First-principles data

We ran r²SCAN+rVV10 on Rb3CuO2 (P42/mnm) and found that its ΔHf is -1.17 eV atom⁻¹.
When AgCuSe (C2/m) is calculated with r²SCAN+rVV10, the shear elastic modulus is 15 GPa and the E-modulus is 40 GPa.
When double perovskite La₂NiRuO₆ is calculated with HSE06, the computed smallest valence-to-conduction band separation at the same k-point is 1.81 eV and the crystal density is 7.21 g cm⁻³.
We ran r²SCAN+rVV10 on Nb4O5Cl8 (C2) and found that its V/N is 21.0 A^3/atom.
We ran r²SCAN+U on Rb3Co4O8 (C2) and found that its max. atomic moment is 2.86 Bohr magnetons, its μ0M is 0.04 T and its energy advantage of parallel spin alignment over the best alternative arrangement is -371 meV per magnetic atom.
We ran r²SCAN+U+V on Mn₂PN₃ (Cmc2₁) (element: Mn) and found that its average linear-response Hubbard U (r2SCAN) is 6.09 eV and its r2SCAN linear-response inter-site V averaged over the ligands is 0.73 eV.
We ran r²SCAN+rVV10 on CsAlGe3O8 (P-3m1) and found that its K0 is 66 GPa.
We ran HSE06 on ZnGe₂As₂ (I4₁/amd) and found that its computed band gap is 0.00 eV.
When Na8TiGe3O12 (P2) is calculated with a learned potential, on a structure that the potential relaxed and DFT didn't, the MLIP-relaxed volume (no DFT relaxation) is 10.44 A^3/atom, the energy of formation ΔEf from a machine-learned interatomic potential at the geometry optimized with that potential rather than DFT is -2.149 eV atom⁻¹ and the MLIP energy above competing phases (MLIP-relaxed structure, no DFT relaxation) is 71 meV atom⁻¹.
When beta-U₃O₈ is calculated with r²SCAN+U, the shear elastic modulus is 59 GPa and the E-modulus is 157 GPa. Measurements on U3O8 (Amm2) find a Young's modulus of 172.2 GPa (293 K).
We ran HSE06 on Tl2Hf3Se4Br6 (R-3) and found that its computed smallest valence-to-conduction band separation at the same k-point is 1.24 eV.
We ran LDA against the same mixture on Cs₂Hf₄O₉ (C2/m) (compare: mixture) and found that its E(compound) − E(competing-phase mixture) in DFT-LDA is 47 meV atom⁻¹.